Compound  Symmetry  System  Functional  Remark  Result
gallium monosulfide  Pnnm, no. 58  sulfur-site selenium (Se_S), 1 in every 16 substituted  DFT (r2SCAN)  -  lattice parameter along the a axis 5.505 Å; b 9.143 Å; unit-cell parameter c 3.664 Å; mean distance between the dopant and its 3 nearest neighbours 2.433 Å; relative change in mean atomic volume 0.981 %
ScAl2GaO6  R3, no. 146  aluminum-site germanium (Ge_Al) (site 2 of 2), 1 in every 8 substituted  DFT (r2SCAN)  -  lattice parameter along the a axis 5.011 Å; unit-cell parameter c 13.49 Å; mean distance between the dopant and its 6 nearest neighbours 2.084 Å; relative change in mean atomic volume 2.084 %
PdSe2  Pa-3  Hf substituting for Pd, 1 in 8  DFT (r2SCAN)  -  lattice parameter along the a axis 6.274 Å; mean distance between the dopant and its 6 nearest neighbours 2.666 Å; relative change in mean atomic volume 1.778 %
Ba3SiO  Imma, no. 74  -  DFT (r2SCAN)  -  lattice parameter along the a axis 7.564 Å; b 10.78 Å; unit-cell parameter c 7.574 Å
Ti2Te  I4/mmm  Zr substituting for Ti, 1 in 18  DFT (r2SCAN)  -  lattice parameter along the a axis 3.549 Å; unit-cell parameter c 8.817 Å; mean distance between the dopant and its 10 nearest neighbours 2.949 Å; relative change in mean atomic volume 1.457 %
cubic perovskite strontium ferrate(IV)  -  iron-site germanium (Ge_Fe), 25% Ge doping  DFT (r2SCAN)  -  lattice parameter along the a axis 3.829 Å; mean distance between the dopant and its 6 nearest neighbours 1.898 Å; relative change in mean atomic volume 0.179 %
CdGa4Sb4Se  Cm  Bi substituting for Se, 1 in 4  DFT (r2SCAN)  -  lattice parameter along the a axis 7.553 Å; b 4.335 Å; unit-cell parameter c 18.01 Å; mean distance between the dopant and its 4 nearest neighbours 2.759 Å; relative change in mean atomic volume 1.177 %
Ca2Au3Sn2  C2/m, no. 12  -  DFT (r2SCAN)  -  lattice parameter along the a axis 8.318 Å; b 4.802 Å; unit-cell parameter c 16.27 Å
LiMn3S4F2  P-3m1  -  r²SCAN+rVV10  -  lattice parameter along the a axis 3.395 Å; unit-cell parameter c 15.84 Å
famatinite-type InGa3P4  I-42m  Cd substituting for In, 1 in 4  DFT (r2SCAN)  -  lattice parameter along the a axis 5.546 Å; unit-cell parameter c 11.16 Å; mean distance between the dopant and its 4 nearest neighbours 2.532 Å; relative change in mean atomic volume -0.228 %
HfWRuC  P-6m2  -  DFT (r2SCAN)  -  lattice parameter along the a axis 3.055 Å; unit-cell parameter c 13.65 Å
Rb2Si2Se5  C2/c, no. 15  -  DFT (r2SCAN)  -  lattice parameter along the a axis 16.07 Å; b 16.06 Å; unit-cell parameter c 9.442 Å
Ge2Te3  -  ultrathin sheet  DFT (r2SCAN)  -  lattice parameter along the a axis 6.964 Å; thickness between the outermost atoms 3.773 Å
Sr4GeS5  I4, no. 79  strontium-site lanthanum (La_Sr), 1 in every 16 substituted  DFT (r2SCAN)  doubtful: the cells may differ in a second way, such as a distortion that only some of them made, so their differences needn't come from the stated change  lattice parameter along the a axis 9.450 Å; unit-cell parameter c 5.989 Å; relative change in mean atomic volume 0.412 %
Mn2CoGe  P4/mmm, no. 123  -  DFT (PBEsol)  -  lattice parameter along the a axis 3.576 Å; unit-cell parameter c 3.615 Å
Ta5W3  P4/mmm, no. 123  -  DFT (r2SCAN)  -  lattice parameter along the a axis 3.242 Å; unit-cell parameter c 13.02 Å